Q: What does DFT-r2SCAN give for tetragonal SrPd2In2 (space group P4/nmm)?
A: The ε_2^inter(0.5 eV) is 84, the ε_2^inter(0.75 eV) is 56, the ε_2^inter(1 eV) is 34, the ε_2^inter(1.25 eV) is 24, the ε_2^inter(1.5 eV) is 17 and the ε_2^inter(2 eV) is 9.0.

Task: estimate the r2SCAN+rVV10 result for tetragonal In9SnTe6 (space group I4/m).
Answer: ε_2^inter(0.5 eV) 12, ε_2^inter(0.75 eV) 15, ε_2^inter(1 eV) 18, ε_2^inter(1.25 eV) 25, ε_2^inter(1.5 eV) 35 and ε_2^inter(2 eV) 41

Q: What does r2SCAN+U give for orthorhombic Mn2ZrNbO8 (space group Cmmm)?
A: The ε_2^inter(3 eV) is 4.5 and the ε_2^inter(5 eV) is 7.2.

Q: What does DFT-r2SCAN give for orthorhombic Fe3Co5 (space group Fmmm)?
A: The ε_2^inter(0.5 eV) is 26, the ε_2^inter(0.75 eV) is 19, the ε_2^inter(1 eV) is 18, the ε_2^inter(1.25 eV) is 14, the ε_2^inter(1.5 eV) is 13 and the ε_2^inter(2 eV) is 17.